Compound & Case & Theory & Diffusion barrier [RT] & log10 of the Henry coefficient in mmol g⁻¹ bar⁻¹ \\
\hline
LAU-type SiO$_{2}$ (385 K, 3 bar) & unary Xe adsorption & the DFT code (rVV10) & 7.80 & 1.57 \\